Simulation summary

| Crystal | Symmetry | Case | experiment | Functional | Result |
|---|---|---|---|---|---|
| Ga₂Mg₅O₈ | P-3m1, trigonal | no spin | - | r²SCAN | density 4.42 g/cm³; cohesive energy 5.12 eV/atom |
| CoGe | Pnma, orthorhombic | no spin | CoGe (Ni3Sn4 type, C2/m): density 8.24 g/cm³ (pycnometric) | r²SCAN | density 8.52 g/cm³; cohesive energy 4.35 eV/atom; states at Fermi level 0.729 per eV per atom |